Simulation summary

The band of the symmetric C-H stretch of CH3 bonded to N (mixed with the C-H stretch of CH2 bonded to C and N; one mode per cell) at the reacting site before the step N-Hf(NH2)(NEtMe)2* + NH3 → N-Hf(NH2)2(NEtMe)* + HNEtMe (earlier: Hf(NEtMe)4 binds at N-H and loses NEtMe as HNEtMe, then NH3 replaces the grafted group's NEtMe with NH2, releasing HNEtMe) on NH₂/NH-terminated β-Si₃N₄(0001) (6.0 NH₂ nm⁻², 6.0 NH nm⁻²) (1.5 nm² surface cell) was studied in r2SCAN+rVV10 (remark: such values missed their lab check in r2SCAN+rVV10), where its harmonic frequency equals 2920 cm^-1 and its 0→1 transition wavenumber (Morse oscillator estimate) equals 2780 cm^-1. The band of the O-H stretch of weakly hydrogen-bonded OH bonded to Si (the lower in wavenumber of 2 such; one mode per cell) at the reacting site before the step O-H* + BCl3 → O-BCl2* + HCl on α-cristobalite SiO2(101) with 4.9 single silanols per nm² (1.6 nm² cell) was studied in r2SCAN+rVV10 (remark: such values missed their lab check in r2SCAN+rVV10), where its harmonic frequency equals 3697 cm^-1 and its ω_harm (D in place of H) equals 2693 cm^-1.